Computed values

Ca2AuAl7 (space group P-4m2), Au-197 Moessbauer spectrometry; r2SCAN meta-GGA; quadrupole splitting ΔE_Q of Au: -1.13 mm/s; principal component of the electric field gradient at the gold site: -10.7 ×10²¹ V/m²; EFG asymmetry parameter η at the Au site: 0.00
ZrNbAu (space group P4/nmm), 197Au Mössbauer spectrum; r2SCAN meta-GGA; quadrupole splitting ΔE_Q of Au: -1.76 mm/s; principal component of the electric field gradient at the gold site: -16.6 ×10²¹ V/m²; EFG asymmetry parameter η at the Au site: 0.00
CuAuIn2Se4 (space group I-42m), Au-197 Moessbauer spectrometry; r2SCAN+rVV10; quadrupole splitting ΔE_Q of Au: 0.14 mm/s; principal component of the electric field gradient at the gold site: 1.29 ×10²¹ V/m²; EFG asymmetry parameter η at the Au site: 0.00
LaIr2Ge2 (space group I4/mmm), Ir-193 Moessbauer spectrometry; r2SCAN meta-GGA; quadrupole splitting ΔE_Q of Ir: -1.03 mm/s; principal component of the electric field gradient at the iridium site: -6.70 ×10²¹ V/m²; EFG asymmetry parameter η at the Ir site: 0.00
CsAu2AsS4 (space group I222), Au-197 Moessbauer spectrometry; r2SCAN+rVV10; quadrupole splitting ΔE_Q of Au: -5.22 mm/s; principal component of the electric field gradient at the gold site: -48.7 ×10²¹ V/m²; EFG asymmetry parameter η at the Au site: 0.25
Au2NpBr6 (space group C2/c), Au-197 Moessbauer spectrometry; r2SCAN+rVV10; quadrupole splitting ΔE_Q of Au: -3.40 mm/s; principal component of the electric field gradient at the gold site: -31.4 ×10²¹ V/m²; EFG asymmetry parameter η at the Au site: 0.37
Y2Ir2Sn (space group Immm), Ir-193 Moessbauer spectrometry; r2SCAN meta-GGA; quadrupole splitting ΔE_Q of Ir: 3.97 mm/s; principal component of the electric field gradient at the iridium site: 23.2 ×10²¹ V/m²; EFG asymmetry parameter η at the Ir site: 0.83
Au2Zn3 (space group Fdd2), 197Au Mössbauer spectrum; r2SCAN meta-GGA; quadrupole splitting ΔE_Q of Au: -0.84 mm/s; principal component of the electric field gradient at the gold site: -7.89 ×10²¹ V/m²; EFG asymmetry parameter η at the Au site: 0.15
Au2Zn (space group Immm), 197Au Mössbauer spectrum; r2SCAN meta-GGA; quadrupole splitting ΔE_Q of Au: 0.78 mm/s; principal component of the electric field gradient at the gold site: 7.31 ×10²¹ V/m²; EFG asymmetry parameter η at the Au site: 0.24
Cs3AuGe4 (space group Pmmn), Au-197 Moessbauer spectrometry; r2SCAN meta-GGA; quadrupole splitting ΔE_Q of Au: -4.93 mm/s; principal component of the electric field gradient at the gold site: -46.4 ×10²¹ V/m²; EFG asymmetry parameter η at the Au site: 0.09
Sr2IrIn3 (space group P6_3/mmc), Ir-193 Moessbauer spectrometry; r2SCAN meta-GGA; quadrupole splitting ΔE_Q of Ir: -0.57 mm/s; principal component of the electric field gradient at the iridium site: -3.70 ×10²¹ V/m²; EFG asymmetry parameter η at the Ir site: 0.00
MnIrPtAl (space group I-4m2), 193Ir Mössbauer spectrum; r2SCAN meta-GGA; quadrupole splitting ΔE_Q of Ir: 2.44 mm/s; principal component of the electric field gradient at the iridium site: 15.8 ×10²¹ V/m²; EFG asymmetry parameter η at the Ir site: 0.00
Ag5Au2In (space group Pbam), Au-197 Moessbauer spectrometry; r2SCAN meta-GGA; quadrupole splitting ΔE_Q of Au: -0.39 mm/s; principal component of the electric field gradient at the gold site: -3.68 ×10²¹ V/m²; EFG asymmetry parameter η at the Au site: 0.02
PdAuF6 (space group P-1), Au-197 Moessbauer spectrometry; r2SCAN meta-GGA; quadrupole splitting ΔE_Q of Au: -3.22 mm/s; principal component of the electric field gradient at the gold site: -30.2 ×10²¹ V/m²; EFG asymmetry parameter η at the Au site: 0.18
AgNiAuF6 (space group P-31c), 197Au Mössbauer spectrum; r2SCAN meta-GGA; quadrupole splitting ΔE_Q of Au: 0.18 mm/s; principal component of the electric field gradient at the gold site: 1.70 ×10²¹ V/m²; EFG asymmetry parameter η at the Au site: 0.00
MgNbCoIr (space group F-43m), 193Ir Mössbauer spectrum; r2SCAN meta-GGA; quadrupole splitting ΔE_Q of Ir: -0.18 mm/s; principal component of the electric field gradient at the iridium site: -1.16 ×10²¹ V/m²; EFG asymmetry parameter η at the Ir site: 0.00
Ti6AuZn5 (space group Cmmm), Au-197 Moessbauer spectrometry; r2SCAN meta-GGA; quadrupole splitting ΔE_Q of Au: -2.01 mm/s; principal component of the electric field gradient at the gold site: -18.8 ×10²¹ V/m²; EFG asymmetry parameter η at the Au site: 0.25
AuSbSe (space group C2/c), 197Au Mössbauer spectrum; r2SCAN+rVV10; quadrupole splitting ΔE_Q of Au: 2.95 mm/s; principal component of the electric field gradient at the gold site: 26.8 ×10²¹ V/m²; EFG asymmetry parameter η at the Au site: 0.47
Rh3Ir3Pt (space group R-3), 193Ir Mössbauer spectrum; r2SCAN meta-GGA; quadrupole splitting ΔE_Q of Ir: -0.25 mm/s; principal component of the electric field gradient at the iridium site: -1.45 ×10²¹ V/m²; EFG asymmetry parameter η at the Ir site: 0.93
Ni5AuAl6 (space group Cmmm), 197Au Mössbauer spectrum; r2SCAN meta-GGA; quadrupole splitting ΔE_Q of Au: -0.24 mm/s; principal component of the electric field gradient at the gold site: -2.19 ×10²¹ V/m²; EFG asymmetry parameter η at the Au site: 0.50
Fe6Pd12Au (space group R-3), Au-197 Moessbauer spectrometry; r2SCAN meta-GGA; quadrupole splitting ΔE_Q of Au: 0.31 mm/s; principal component of the electric field gradient at the gold site: 2.91 ×10²¹ V/m²; EFG asymmetry parameter η at the Au site: 0.00
Ir2InB2 (space group Fddd), Ir-193 Moessbauer spectrometry; r2SCAN meta-GGA; quadrupole splitting ΔE_Q of Ir: 4.95 mm/s; principal component of the electric field gradient at the iridium site: 32.1 ×10²¹ V/m²; EFG asymmetry parameter η at the Ir site: 0.00
Ca2Cu3AuAs4 (space group P-4m2), Au-197 Moessbauer spectrometry; r2SCAN meta-GGA; quadrupole splitting ΔE_Q of Au: -0.30 mm/s; principal component of the electric field gradient at the gold site: -2.81 ×10²¹ V/m²; EFG asymmetry parameter η at the Au site: 0.00
AuIrS2 (space group P2/c), Ir-193 Moessbauer spectrometry; r2SCAN meta-GGA; quadrupole splitting ΔE_Q of Ir: 2.16 mm/s; principal component of the electric field gradient at the iridium site: 13.7 ×10²¹ V/m²; EFG asymmetry parameter η at the Ir site: 0.33
Sc8AuGa2 (space group C2/m), 197Au Mössbauer spectrum; r2SCAN meta-GGA; quadrupole splitting ΔE_Q of Au: -0.55 mm/s; principal component of the electric field gradient at the gold site: -5.02 ×10²¹ V/m²; EFG asymmetry parameter η at the Au site: 0.39
Ca2Ag3AuGa4 (space group P-4m2), Au-197 Moessbauer spectrometry; r2SCAN meta-GGA; quadrupole splitting ΔE_Q of Au: 0.21 mm/s; principal component of the electric field gradient at the gold site: 1.95 ×10²¹ V/m²; EFG asymmetry parameter η at the Au site: 0.00
BaAu4Al4 (space group I4/m), Au-197 Moessbauer spectrometry; r2SCAN meta-GGA; quadrupole splitting ΔE_Q of Au: 3.61 mm/s; principal component of the electric field gradient at the gold site: 33.7 ×10²¹ V/m²; EFG asymmetry parameter η at the Au site: 0.24
Sc6IrCu5 (space group Cmmm), Ir-193 Moessbauer spectrometry; r2SCAN meta-GGA; quadrupole splitting ΔE_Q of Ir: 0.78 mm/s; principal component of the electric field gradient at the iridium site: 4.63 ×10²¹ V/m²; EFG asymmetry parameter η at the Ir site: 0.77
Y2AgAu (space group P4/mmm), Au-197 Moessbauer spectrometry; r2SCAN meta-GGA; quadrupole splitting ΔE_Q of Au: 0.58 mm/s; principal component of the electric field gradient at the gold site: 5.48 ×10²¹ V/m²; EFG asymmetry parameter η at the Au site: 0.00
CaRhIr2B2 (space group Cmmm), Ir-193 Moessbauer spectrometry; r2SCAN meta-GGA; quadrupole splitting ΔE_Q of Ir: 1.38 mm/s; principal component of the electric field gradient at the iridium site: 7.93 ×10²¹ V/m²; EFG asymmetry parameter η at the Ir site: 0.89
Ca2Co2RhIr2B4 (space group Fmmm), Ir-193 Moessbauer spectrometry; r2SCAN meta-GGA; quadrupole splitting ΔE_Q of Ir: 3.72 mm/s; principal component of the electric field gradient at the iridium site: 24.0 ×10²¹ V/m²; EFG asymmetry parameter η at the Ir site: 0.17
Pd7AuP2 (space group I4/mmm), 197Au Mössbauer spectrum; r2SCAN meta-GGA; quadrupole splitting ΔE_Q of Au: 0.24 mm/s; principal component of the electric field gradient at the gold site: 2.31 ×10²¹ V/m²; EFG asymmetry parameter η at the Au site: 0.00